Simulation summary

crystal, functional, remark, log10 of the forward rate constant in s⁻¹ (200 °C), log10 of the forward rate constant in s⁻¹ (300 °C), log10 of the forward rate constant in s⁻¹ (400 °C), "log10 of the backward rate constant in s⁻¹ (300 °C, per site at unit coverages)"
"reaction CH3CH2CH2(a) → CH3CH2CH(a) + H(a) on IrSi(011), Si termination, b < a < c axis convention", harmonic transition-state theory on optB88-vdW//rev-vdW-DF2, the same calculation in rev-vdW-DF2 missed its lab check on barriers, 2.3, 4.2, 5.5, 9.6